Compound	Symmetry	Functional	Result
YScAgIn	F$\bar{4}$3m, #216	DFT (r2SCAN)	mean Bader basin volume V$_{Bader}$ of Y 16.9 Å³; mean Bader basin volume V$_{Bader}$ of Sc 13.6 Å³; mean Bader basin volume V$_{Bader}$ of Ag 28.9 Å³; mean Bader basin volume V$_{Bader}$ of In 34.1 Å³
Sm$_{3}$OsO$_{7}$	Cmcm, #63	DFT (r2SCAN)	mean Bader basin volume V$_{Bader}$ of Sm 15.2 Å³; mean Bader basin volume V$_{Bader}$ of Os 10.7 Å³; mean Bader basin volume V$_{Bader}$ of O 13.2 Å³
Rb2Cu4Cm4S9	C2/m	DFT (r2SCAN)	mean Bader basin volume V$_{Bader}$ of Rb 25.8 Å³; mean Bader basin volume V$_{Bader}$ of Cu 14.1 Å³; average QTAIM atomic volume of Cm 19.1 Å³; mean Bader basin volume V$_{Bader}$ of S 27.2 Å³
Cs$_{3}$PaF$_{8}$	C2/c, #15	DFT (r2SCAN)	mean Bader basin volume V$_{Bader}$ of Cs 36.6 Å³; mean Bader basin volume V$_{Bader}$ of Pa 14.3 Å³; mean Bader basin volume V$_{Bader}$ of F 16.4 Å³
Ni$_{12}$AlSb$_{3}$	P4/mmm, #123	DFT (r2SCAN)	mean Bader basin volume V$_{Bader}$ of Ni 11.8 Å³; mean Bader basin volume V$_{Bader}$ of Al 5.5 Å³; mean Bader basin volume V$_{Bader}$ of Sb 16.0 Å³
La$_{2}$ScPt$_{4}$Al$_{3}$	P$\bar{4}$m2, #115	DFT (r2SCAN)	mean Bader basin volume V$_{Bader}$ of La 21.7 Å³; mean Bader basin volume V$_{Bader}$ of Sc 11.3 Å³; mean Bader basin volume V$_{Bader}$ of Pt 30.9 Å³; mean Bader basin volume V$_{Bader}$ of Al 8.2 Å³
Y4PSe2	R-3m	r²SCAN+rVV10	mean Bader basin volume V$_{Bader}$ of Y 21.2 Å³; mean Bader basin volume V$_{Bader}$ of P 29.5 Å³; mean Bader basin volume V$_{Bader}$ of Se 31.3 Å³
Y3PdPt	P-1	DFT (r2SCAN)	mean Bader basin volume V$_{Bader}$ of Y 19.7 Å³; mean Bader basin volume V$_{Bader}$ of Pd 33.8 Å³; mean Bader basin volume V$_{Bader}$ of Pt 35.6 Å³
Pd$_{9}$AuBi$_{2}$	P4/mmm, #123	DFT (r2SCAN)	mean Bader basin volume V$_{Bader}$ of Pd 16.1 Å³; mean Bader basin volume V$_{Bader}$ of Au 17.9 Å³; mean Bader basin volume V$_{Bader}$ of Bi 18.3 Å³
V$_{6}$O$_{7}$F$_{5}$	P1, #1	r²SCAN+U	mean Bader basin volume V$_{Bader}$ of V 7.8 Å³; mean Bader basin volume V$_{Bader}$ of O 12.6 Å³; mean Bader basin volume V$_{Bader}$ of F 11.5 Å³
Ba$_{2}$Mo$_{15}$Se$_{19}$	R$\bar{3}$c, #167	DFT (r2SCAN)	mean Bader basin volume V$_{Bader}$ of Ba 29.6 Å³; mean Bader basin volume V$_{Bader}$ of Mo 14.1 Å³; mean Bader basin volume V$_{Bader}$ of Se 29.1 Å³
TiNbAl$_{2}$	P4/mmm, #123	DFT (r2SCAN)	mean Bader basin volume V$_{Bader}$ of Ti 11.6 Å³; mean Bader basin volume V$_{Bader}$ of Nb 20.1 Å³; mean Bader basin volume V$_{Bader}$ of Al 16.7 Å³
PtICl3	C2/m	r²SCAN+rVV10	mean Bader basin volume V$_{Bader}$ of Pt 16.1 Å³; mean Bader basin volume V$_{Bader}$ of I 31.0 Å³; mean Bader basin volume V$_{Bader}$ of Cl 25.9 Å³
Ho$_{5}$Si$_{3}$B	P6$_{3}$/mcm, #193	DFT (r2SCAN)	mean Bader basin volume V$_{Bader}$ of Ho 17.1 Å³; mean Bader basin volume V$_{Bader}$ of Si 30.8 Å³; mean Bader basin volume V$_{Bader}$ of B 18.2 Å³
C$_{2}$H$_{7}$N$_{3}$O$_{3}$	Pna2$_{1}$, #33	r²SCAN+rVV10	mean Bader basin volume V$_{Bader}$ of C 7.7 Å³; mean Bader basin volume V$_{Bader}$ of H 2.9 Å³; mean Bader basin volume V$_{Bader}$ of O 15.2 Å³; mean Bader basin volume V$_{Bader}$ of N 12.7 Å³
V12Rh3Pt	Pmmm	DFT (r2SCAN)	mean Bader basin volume V$_{Bader}$ of V 10.9 Å³; mean Bader basin volume V$_{Bader}$ of Rh 20.5 Å³; mean Bader basin volume V$_{Bader}$ of Pt 22.3 Å³
Pd$_{8}$Ga$_{2}$S	C2/m, #12	DFT (r2SCAN)	mean Bader basin volume V$_{Bader}$ of Pd 16.0 Å³; mean Bader basin volume V$_{Bader}$ of Ga 11.2 Å³; mean Bader basin volume V$_{Bader}$ of S 13.5 Å³
Ti5Pd4Pt	P4/mmm	DFT (r2SCAN)	mean Bader basin volume V$_{Bader}$ of Ti 10.6 Å³; mean Bader basin volume V$_{Bader}$ of Pd 20.0 Å³; mean Bader basin volume V$_{Bader}$ of Pt 21.1 Å³
LiPbF$_{3}$	R3c, #161	DFT (r2SCAN)	mean Bader basin volume V$_{Bader}$ of Li 2.7 Å³; mean Bader basin volume V$_{Bader}$ of Pb 19.9 Å³; mean Bader basin volume V$_{Bader}$ of F 12.9 Å³
TaS$_{2}$	C2/m, #12	r²SCAN+rVV10	mean Bader basin volume V$_{Bader}$ of Ta 12.1 Å³; mean Bader basin volume V$_{Bader}$ of S 23.2 Å³
Li2ZnGeSe4	Pc	DFT (r2SCAN)	mean Bader basin volume V$_{Bader}$ of Li 3.9 Å³; mean Bader basin volume V$_{Bader}$ of Zn 14.9 Å³; mean Bader basin volume V$_{Bader}$ of Ge 15.7 Å³; mean Bader basin volume V$_{Bader}$ of Se 37.3 Å³
LaYCo$_{4}$B$_{4}$	P4/mmm, #123	DFT (r2SCAN)	mean Bader basin volume V$_{Bader}$ of La 20.4 Å³; mean Bader basin volume V$_{Bader}$ of Y 13.9 Å³; mean Bader basin volume V$_{Bader}$ of Co 11.4 Å³; mean Bader basin volume V$_{Bader}$ of B 11.2 Å³
Sn$_{2}$BiTe	I4$_{1}$/amd, #141	r²SCAN+rVV10	mean Bader basin volume V$_{Bader}$ of Sn 26.9 Å³; mean Bader basin volume V$_{Bader}$ of Bi 34.3 Å³; mean Bader basin volume V$_{Bader}$ of Te 36.1 Å³
ScPdAu	I4mm, #107	DFT (r2SCAN)	mean Bader basin volume V$_{Bader}$ of Sc 10.3 Å³; mean Bader basin volume V$_{Bader}$ of Pd 19.9 Å³; mean Bader basin volume V$_{Bader}$ of Au 22.5 Å³
Sc$_{2}$Ni$_{2}$Cu	Immm, #71	DFT (r2SCAN)	mean Bader basin volume V$_{Bader}$ of Sc 11.3 Å³; mean Bader basin volume V$_{Bader}$ of Ni 18.1 Å³; mean Bader basin volume V$_{Bader}$ of Cu 17.2 Å³
KTh2(PO4)3	C2/c	DFT (r2SCAN)	mean Bader basin volume V$_{Bader}$ of K 20.5 Å³; mean Bader basin volume V$_{Bader}$ of Th 16.8 Å³; mean Bader basin volume V$_{Bader}$ of P 2.8 Å³; mean Bader basin volume V$_{Bader}$ of O 15.0 Å³
Ca2PdCu3Sn4	P-4m2	DFT (r2SCAN)	mean Bader basin volume V$_{Bader}$ of Ca 15.1 Å³; mean Bader basin volume V$_{Bader}$ of Pd 23.1 Å³; mean Bader basin volume V$_{Bader}$ of Cu 18.5 Å³; mean Bader basin volume V$_{Bader}$ of Sn 26.4 Å³
LaZnInSe$_{3}$	Cmcm, #63	r²SCAN+rVV10	mean Bader basin volume V$_{Bader}$ of La 21.7 Å³; mean Bader basin volume V$_{Bader}$ of Zn 14.4 Å³; mean Bader basin volume V$_{Bader}$ of In 29.6 Å³; mean Bader basin volume V$_{Bader}$ of Se 34.8 Å³
Sr$_{2}$Pd$_{4}$In$_{3}$Sn	P$\bar{4}$m2, #115	DFT (r2SCAN)	mean Bader basin volume V$_{Bader}$ of Sr 20.0 Å³; mean Bader basin volume V$_{Bader}$ of Pd 25.3 Å³; mean Bader basin volume V$_{Bader}$ of In 22.6 Å³; mean Bader basin volume V$_{Bader}$ of Sn 25.4 Å³
TaI$_{4}$	P$\bar{1}$, #2	r²SCAN+rVV10	mean Bader basin volume V$_{Bader}$ of Ta 15.0 Å³; mean Bader basin volume V$_{Bader}$ of I 44.1 Å³
BiSe$_{2}$	C2/m, #12	r²SCAN+rVV10	mean Bader basin volume V$_{Bader}$ of Bi 24.3 Å³; mean Bader basin volume V$_{Bader}$ of Se 29.6 Å³
Fe$_{2}$Co$_{5}$Ni	I4/mmm, #139	DFT (r2SCAN)	mean Bader basin volume V$_{Bader}$ of Fe 10.5 Å³; mean Bader basin volume V$_{Bader}$ of Co 11.2 Å³; mean Bader basin volume V$_{Bader}$ of Ni 11.4 Å³